First-principles data

Co2Al3(10-11) [R-3m, no. 166], 4.7 Å film
functional: PBEsol
remark: doubtful
spin polarization near EF: -30.88 %

MgRuIrGe [F-43m, no. 216]
functional: MS1
remark: doubtful: it includes the strain energy of another functional's geometry
E_f: -0.35 eV per atom

YHfCoAs2(10-10) [P63mc, no. 186], 10.4 Å film
functional: r²SCAN
remark: doubtful
work function: 3.47 eV

Bi2MoO6 [P42/mnm, no. 136], Nb_Mo, 1 in 4
functional: r²SCAN
substitutional energy: -1.68 eV

Ti2Pt2In [P4/mbm], (100) surface, 11.0 Å film
functional: r²SCAN
surface formation energy: 2.04 J/m^2

BaBi2F12 [P-1, no. 2], isolated sheet, 2 layers
functional: rVV10
effective mass of electrons: 1.02 m_e

LaPt4Zn2Al [R-3m, no. 166], v_Pt (q = 0) (4-fold site), 32-atom cell
functional: rev-vdW-DF2
N(E) within ~0.4 eV of EF: 0.414 states/eV per atom

ordered SrSi0.5Ge0.5H6 [R-3m, no. 166]
functional: r²SCAN
remark: doubtful: the cell and its end members may not have kept one structure
energy relative to the composition-weighted average of SrGeH6 and SrSiH6 in their R-3m forms: 0.961 meV atom⁻¹

Be3Zn3SeTe5 [P3m1, no. 156], Mg_Be (site 1 of 3), 1 in 9
functional: M06-SX
theoretical largest energy gap near the Fermi level: 2.097 eV
theoretical HOMO-LUMO gap: 2.097 eV

Ba2Zn3In2 [C2/m, no. 12], v_Ba (q = 0), 28-atom cell, from the pure elements
functional: HSE06
remark: doubtful: it includes the strain energy of another functional's geometry
formation energy E_f: 2.39 eV

Rb2NaMnO4(010) [P21/m, no. 11], 5.9 Å film
functional: r2SCAN+rVV10
remark: doubtful: it includes the strain energy of another functional's geometry
surface formation energy: 0.44 J/m^2

Ga5AlP4As2 [Cm], (010) surface, 5.8 Å film
functional: r²SCAN
surface formation energy: 0.86 J/m^2